Simulation summary

Task: estimate the harmonic transition-state theory on RPBE//rev-vdW-DF2 result for the reaction MoCpN(CO)2* → MoCpN(CO)* + CO* on Mo(110).
Answer: log10 of the forward rate constant in s⁻¹ (200 °C) 3.0, log10 of the forward rate constant in s⁻¹ (300 °C) 4.9, log10 of the forward rate constant in s⁻¹ (400 °C) 6.1 and log10 of the backward rate constant in s⁻¹ (300 °C, per site at unit coverages) 6.2

Task: estimate the harmonic transition-state theory on optB88-vdW//rev-vdW-DF2 result for H₂* + O* → OH* + H* on Ru(0001) (7.9 O/nm² precoverage) (1.02 nm² cell) (remark: the same calculation in rev-vdW-DF2 missed its lab check on clean surfaces' barriers).
Answer: log10 of the forward rate constant in s⁻¹ (200 °C, per site at unit coverages) 5.7, log10 of the forward rate constant in s⁻¹ (300 °C, per site at unit coverages) 6.9, log10 of the forward rate constant in s⁻¹ (400 °C, per site at unit coverages) 7.7 and log10 of the backward rate constant in s⁻¹ (300 °C, per site at unit coverages) 5.7